Computed values

Within r2SCAN, Y migration by the vacancy mechanism in Ti3SiC2 (space group P63/mmc) (on Si's site, paired with a vacancy of Si) (remark: not checked against measurements) is found to have a vacancy–solute binding energy, positive for attraction of -0.10 eV.